First-principles data

r2SCAN+rVV10//rev-vdW-DF2 run on *MoCl4 + *Si → *MoCl3 + *SiCl on Mo(111) (remark: this method puts whole depositions too far uphill) finished: ΔE of reaction with adsorbates at infinite separation = -0.79 eV